zinc dichloride, freestanding sheet; MACE-MPA-0+D3(BJ) (machine-learned potential) (remark: without LO-TO splitting); highest zone-center phonon frequency 268 cm-1
Ag3 Al3 Ni1 (Cm); PET-OMat-S (machine-learned potential) (remark: without LO-TO splitting); highest zone-center phonon frequency 326 cm-1
Bi1 Ge1 Sb1 Se4 (I$\bar{4}$m2); SevenNet-0 (machine-learned potential) (remark: without LO-TO splitting); highest zone-center phonon frequency 138 cm-1
Ge1 Pt3 Ru1 Si3 (Pm); PET-OMat-S (machine-learned potential) (remark: without LO-TO splitting); highest zone-center phonon frequency 396 cm-1
N2 O1 Si1 Zr1 (Cc); LDA (remark: without LO-TO splitting); highest zone-center phonon frequency 1022 cm-1
Cd3 Se1 Te2 (P3m1), at p = 1.5 GPa; LDA (remark: without LO-TO splitting); highest zone-center phonon frequency 195 cm-1
As7 Ga8 P1 (P3m1), (0001) biaxial strain, ε = -2.4%; GGA-PBEsol (remark: without LO-TO splitting); highest zone-center phonon frequency 368 cm-1
molybdenum disulphide, freestanding sheet, +2% uniaxial strain along the shortest lattice vector; REBO (force field) (remark: without LO-TO splitting); highest zone-center phonon frequency 501 cm-1